Ge2TeSe in P21/m by optB86b-vdW => calculated density 5.83 g/cc, formation energy with respect to competing phases 30 meV atom⁻¹
Li17 N16 Zn15 in Cmm2, #35 by r2SCAN => calculated density 4.80 g/cc, formation energy with respect to competing phases 8 meV atom⁻¹, cohesive energy of the solid 3.00 eV atom⁻¹, total DOS at the Fermi energy 0.14 per eV per atom